Computed values

## tetragonal ordered Cd$_{0.25}$Mg$_{0.75}$O (P-4m2, No. 115), point defect Al$_{Mg}$ (site 2 of 2), 1 in every 12 substituted
DFT-r2SCAN results
unit-cell parameter a: 3.309 Å
unit-cell edge length c: 9.358 Å
avg. dopant–NN distance (4 neighbors): 1.799 Å
change in average atomic volume: -0.423 %